Computed values

When the gas-phase reaction ZnEt2(NCMe) → ZnEt2 + MeCN (NCMe: acetonitrile) is calculated with ωB97M(2)//PBE0-D3(BJ) (remark: not checked against measurements; a ligand is only loosely held), the BDE_298 is 19.2 kJ mol⁻¹. When the gas-phase reaction BMe2(CH2Ph) → BMe2 + CH2Ph is calculated with ωB97M-V//PBE0-D3(BJ) (remark: not checked against measurements), the BDE_298 is 386.7 kJ mol⁻¹, the ΔG (298 K, 1 bar) is 333 kJ mol⁻¹, the ΔG (500 K, 1 bar) is 294 kJ mol⁻¹ and the ΔG (700 K, 1 bar) is 254 kJ mol⁻¹. We ran r2SCAN-D4//PBE0-D3(BJ) on the gas-phase reaction ZrCp2(OEt)2 → ZrCp2(OEt) + OEt (remark: not checked against measurements) and found that its BDE_298 is 375.8 kJ mol⁻¹. When the gas-phase reaction InMe2Br → InMe2 + Br is calculated with PBE0-D3(BJ) (remark: not checked against measurements), the BDE_298 is 366.6 kJ mol⁻¹ and the entropy change of the reaction at 298 K and 1 bar is 135 J/(mol K). We ran ωB97M(2)//PBE0-D3(BJ) on the gas-phase reaction Ge(allyl)Cl3 → GeCl3 + allyl (remark: not checked against measurements) and found that its BDE_298 is 272.8 kJ mol⁻¹. We ran CCSD(T)//PBE0-D3(BJ) on the gas-phase reaction SnI4 → SnI3 + I and found that its BDE_298 is 221.4 kJ mol⁻¹. We ran ωB97M-V//PBE0-D3(BJ) on the gas-phase reaction NbF3 → NbF2 + F (remark: not checked against measurements; a ground state's spin is unsure) and found that its BDE_298 is 554.7 kJ mol⁻¹, its ΔG (298 K, 1 bar) is 519 kJ mol⁻¹, its ΔG (500 K, 1 bar) is 495 kJ mol⁻¹ and its ΔG (700 K, 1 bar) is 470 kJ mol⁻¹. We ran ωB97M-V//PBE0-D3(BJ) in PySCF on the gas-phase reaction PtBr3 → PtBr2 + Br (remark: not checked against measurements; spin-orbit coupling is treated only roughly) and found that its BDE_298 is 134.1 kJ mol⁻¹. We ran ωB97M-V//PBE0-D3(BJ) on the gas-phase reaction Te(NHMe)2 → Te(NHMe) + NHMe (remark: not checked against measurements) and found that its BDE_298 is 200.1 kJ mol⁻¹, its ΔG (298 K, 1 bar) is 146 kJ mol⁻¹, its ΔG (500 K, 1 bar) is 109 kJ mol⁻¹ and its ΔG (700 K, 1 bar) is 72 kJ mol⁻¹. We ran ωB97M(2)//PBE0-D3(BJ) on the gas-phase reaction AlCl2(OEt) → AlCl2 + OEt (remark: not checked against measurements) and found that its BDE_298 is 471.3 kJ mol⁻¹. We ran ωB97M-V//PBE0-D3(BJ) on the gas-phase reaction Hf(NMe2)4(OMe2) → Hf(NMe2)4 + Me2O (remark: not checked against measurements) and found that its BDE_298 is 46.6 kJ mol⁻¹, its ΔG (298 K, 1 bar) is -8 kJ mol⁻¹, its ΔG (500 K, 1 bar) is -45 kJ mol⁻¹ and its ΔG (700 K, 1 bar) is -81 kJ mol⁻¹. We ran ωB97M-V//PBE0-D3(BJ) on the gas-phase reaction Si(NMe2)3(hfac) → Si(NMe2)3 + hfac (hfac: hexafluoroacetylacetonato) (remark: not checked against measurements) and found that its BDE_298 is 477.9 kJ mol⁻¹, its ΔG (298 K, 1 bar) is 408 kJ mol⁻¹, its ΔG (500 K, 1 bar) is 359 kJ mol⁻¹ and its ΔG (700 K, 1 bar) is 310 kJ mol⁻¹. We ran ωB97M(2)//PBE0-D3(BJ) on the gas-phase reaction SBr → S + Br (remark: not checked against measurements) and found that its BDE_298 is 238.1 kJ mol⁻¹. When the gas-phase reaction SiMe3(NH2) → SiMe3 + NH2 is calculated with ωB97M-V//PBE0-D3(BJ) (remark: not checked against measurements), the BDE_298 is 461.5 kJ mol⁻¹, the ΔG (298 K, 1 bar) is 415 kJ mol⁻¹, the ΔG (500 K, 1 bar) is 384 kJ mol⁻¹ and the ΔG (700 K, 1 bar) is 353 kJ mol⁻¹. When the gas-phase reaction TiCl4 → TiCl3 + Cl is calculated with CCSD(T)//PBE0-D3(BJ), the BDE_298 is 374.2 kJ mol⁻¹. We ran ωB97M-V//PBE0-D3(BJ) on the gas-phase reaction ReCp(CO)2(OH2) → ReCp(CO)(OH2) + CO (remark: not checked against measurements) and found that its BDE_298 is 248.9 kJ mol⁻¹, its ΔG (298 K, 1 bar) is 199 kJ mol⁻¹, its ΔG (500 K, 1 bar) is 165 kJ mol⁻¹ and its ΔG (700 K, 1 bar) is 131 kJ mol⁻¹. When the gas-phase reaction RuCpH(CO)2 → RuCpH(CO) + CO is calculated with r2SCAN-D4//PBE0-D3(BJ) (remark: this method missed its lab check), the BDE_298 is 269.1 kJ mol⁻¹. When the gas-phase reaction Sb(NCO)3 → Sb(NCO)2 + NCO is calculated with CCSD(T)//PBE0-D3(BJ) (remark: not checked against measurements), the BDE_298 is 330.1 kJ mol⁻¹. We ran r2SCAN-D4//PBE0-D3(BJ) on the gas-phase reaction Ru(dmae)2 → Ru(dmae) + dmae (dmae: 2-dimethylaminoethoxo) (remark: not checked against measurements; a ground state's spin is unsure) and found that its BDE_298 is 472.4 kJ mol⁻¹. We ran ωB97M(2)//PBE0-D3(BJ) on the gas-phase reaction Rh(MeCp)(CO)2 → Rh(CO)2 + MeCp (remark: not checked against measurements; far from the other functionals) and found that its BDE_298 is 407.3 kJ mol⁻¹. We ran ωB97M(2)//PBE0-D3(BJ) on the gas-phase reaction Zr(NMe2)4(NH3) → Zr(NMe2)4 + NH3 (remark: not checked against measurements) and found that its BDE_298 is 41.9 kJ mol⁻¹. When the gas-phase reaction SiHMe(OEt)2 → SiH(OEt)2 + Me is calculated with ωB97M-V//PBE0-D3(BJ), the BDE_298 is 406.2 kJ mol⁻¹, the ΔG (298 K, 1 bar) is 355 kJ mol⁻¹, the ΔG (500 K, 1 bar) is 320 kJ mol⁻¹ and the ΔG (700 K, 1 bar) is 286 kJ mol⁻¹. When the gas-phase reaction Ga(NMe2)2(OH) → Ga(NMe2)(OH) + NMe2 is calculated with ωB97M(2)//PBE0-D3(BJ) (remark: not checked against measurements), the BDE_298 is 307.0 kJ mol⁻¹. We ran ωB97M(2)//PBE0-D3(BJ) on the gas-phase reaction W(CO)5(N2) → W(CO)5 + N2 (remark: this method missed its lab check) and found that its BDE_298 is 103.0 kJ mol⁻¹. We ran ωB97M(2)//PBE0-D3(BJ) on the gas-phase reaction Ti(OMe)4(NMe3) → Ti(OMe)4 + NMe3 (remark: not checked against measurements) and found that its BDE_298 is 66.6 kJ mol⁻¹. We ran ωB97M-V//PBE0-D3(BJ) on the gas-phase reaction MgCp2(py) → MgCp2 + pyridine (py: pyridine) (remark: not checked against measurements) and found that its BDE_298 is 39.4 kJ mol⁻¹, its ΔG (298 K, 1 bar) is -4 kJ mol⁻¹, its ΔG (500 K, 1 bar) is -36 kJ mol⁻¹ and its ΔG (700 K, 1 bar) is -67 kJ mol⁻¹. We ran ωB97M-V//PBE0-D3(BJ) on the gas-phase reaction BiH2(SiMe3) → BiH2 + SiMe3 (remark: not checked against measurements) and found that its BDE_298 is 231.7 kJ mol⁻¹, its ΔG (298 K, 1 bar) is 185 kJ mol⁻¹, its ΔG (500 K, 1 bar) is 153 kJ mol⁻¹ and its ΔG (700 K, 1 bar) is 122 kJ mol⁻¹. When the gas-phase reaction SiMe3(OH) → SiMe2(OH) + Me is calculated with CCSD(T)//PBE0-D3(BJ), the BDE_298 is 388.7 kJ mol⁻¹. We ran CCSD(T)//PBE0-D3(BJ) on the gas-phase reaction W(nPr)Cl5 → WCl5 + nPr (remark: spin-orbit coupling is treated only roughly) and found that its BDE_298 is 109.9 kJ mol⁻¹. When the gas-phase reaction Ga(tfac) → Ga + tfac (tfac: trifluoroacetylacetonato) is calculated with ωB97M-V//PBE0-D3(BJ) (remark: not checked against measurements), the BDE_298 is 423.5 kJ mol⁻¹, the ΔG (298 K, 1 bar) is 382 kJ mol⁻¹, the ΔG (500 K, 1 bar) is 353 kJ mol⁻¹ and the ΔG (700 K, 1 bar) is 324 kJ mol⁻¹. We ran ωB97M-V//PBE0-D3(BJ) on the gas-phase reaction NH2Cl → NHCl + H (remark: not checked against measurements) and found that its BDE_298 is 384.0 kJ mol⁻¹, its ΔG (298 K, 1 bar) is 350 kJ mol⁻¹, its ΔG (500 K, 1 bar) is 325 kJ mol⁻¹ and its ΔG (700 K, 1 bar) is 300 kJ mol⁻¹. When the gas-phase reaction ZnMe(StBu) → ZnMe + StBu is calculated with PBE0-D3(BJ) (remark: not checked against measurements), the BDE_298 is 328.9 kJ mol⁻¹ and the entropy change of the reaction at 298 K and 1 bar is 149 J/(mol K).